With r²SCAN, we obtain for the Ta-Co compound Ta7Co6 [R-3m] a density of states within about 0.4 eV of the Fermi energy of 0.961 states/eV per atom.
Experimentally, unstrained ZnSe (F-43m) has a hole mass of 0.6 m_e (density-of-states). With optB88-vdW, we obtain for wurtzite zinc(II) selenide [P63mc] (under uniaxial strain of -0.75% in the [1-100] direction) a hole effective mass mh* harmonically averaged over directions of 0.254 m_e, a ΔE vs. the undeformed cell of 0.270 meV atom⁻¹ and a uniaxial stress (tension positive) of -0.534 GPa.
Calculations on Mg3Be4STe6 [R3m] with GGA-PBEsol yield an enthalpy of formation of -0.57 eV/atom.
With GGA-PBEsol, we obtain for MgAl2HfO6 (magnesium aluminum hafnium oxide) [R3] (remark: doubtful) a hole effective mass mh* harmonically averaged over directions of 1.095 m_e.
Calculations on AgCd2AlSe4 [P1] (P1 order with 58% unlike pairs) with PET-OMat-S (machine-learned potential) yield an enthalpy of formation of -0.59 eV/atom.
With GGA-PBEsol, we obtain for Cr3AgS8 (chromium silver sulfide) [C2/m] a density of 3.656 g/cm^3, an average nearest-neighbor distance of 2.126 Å, a lattice constant a of 9.848 Å, a lattice parameter b of 6.652 Å, a cell length c of 7.216 Å and a conventional-cell β of 90.46 °.
Calculations on HgZnSSe [P3m1] with GGA-PBEsol (remark: doubtful: the gap is so narrow that the bands may be inverted) yield an average electron effective mass of 0.03 m_e.
With GGA-PBEsol, we obtain for FeNi5As (iron nickel arsenide) [P4/mmm] an enthalpy of formation of -0.12 eV/atom.
With PBEsol+D3, we obtain for Ba3SiS4O [R3m] (at a pressure of 1 GPa) a computed Eg (direct) of 2.786 eV.
With PET-OMAD-S (machine-learned potential), we obtain for ZrTaSi (zirconium tantalum silicide) [I4/mmm] (remark: without LO-TO splitting) a top zone-centre optical mode of 342 cm-1.
Calculations on the Ti-Ni compound Ti5Ni3 [P4/mmm] (-2.4% (001) biaxial strain) with SevenNet-0 (machine-learned potential) yield a V/N of 14.0 Å3/atom.
Calculations on the Pd-Cu compound Pd4Cu5 [I4/mmm] with GGA-PBEsol yield a density of states within about 0.2 eV of the Fermi energy of 0.559 states/eV per atom.
With EAM (force field), we obtain for the W-Mo compound WMo11 [Immm] a V/N of 15.7 Å3/atom.
Calculations on Sr2Rh2Ni [Immm] with LAK yield a density of states within about 0.2 eV of the Fermi energy of 0.808 states/eV per atom.
Calculations on cadmium titanium oxide [Pmc21] with rSCAN (remark: doubtful: it includes the strain energy of another functional's geometry) yield a total energy with respect to the Pna21 structure of 0.11 meV atom⁻¹.
With GGA-PBEsol, we obtain for CoRh2Se4 (cobalt rhodium selenide) [C2/m] a density of states within about 0.2 eV of the Fermi energy of 0.690 states/eV per atom, a near-EF spin polarization of -16.46 % and a max. atomic spin moment ms of 0.567 μ_B.
With rev-vdW-DF2, we obtain for ZrOTe [P63mc] a V/N of 19.7 Å3/atom.
With HSE, we obtain for the Ca-Ti-Ir-Al compound CaTiIrAl [F-43m] an isotropic Poisson ratio (VRH) of 0.329, a longitudinal sound velocity vl (polycrystalline) of 5.178 km s⁻¹, an aggregate shear-wave velocity VS of 2.617 km s⁻¹ and a Debye characteristic temperature from elastic data of 342.1 K.
With HSE06+D3(BJ), we obtain for HfZrMoS6 (hafnium zirconium molybdenum sulfide) [P-31m] a computed band-gap energy of 0.00 eV.
Calculations on Ge2H6Cl5SeTa [Cmc21] with r2SCAN+D3(BJ) yield a V/N of 20.0 Å3/atom.
With r²SCAN, we obtain for the Cd-Co-Sn compound Cd2CoSn [P63/mmc] a V/N of 18.8 Å3/atom.
With rev-vdW-DF2, we obtain for ZrSe2O6 [P-3m1] (+1.5% biaxial strain in the (0001) plane) a V/N of 16.2 Å3/atom.
Calculations on the Ni-Pt compound Ni2Pt [P-3m1] (fixed Ir2Pt cell) with GGA-PBEsol yield a magnetic moment per atom of 0.57 μB/atom.
Calculations on bismuth niobate [Cmc21] (under uniaxial strain of +1% in the [010] direction) with GGA-PBEsol (remark: doubtful) yield an average electron effective mass of 0.79 m_e.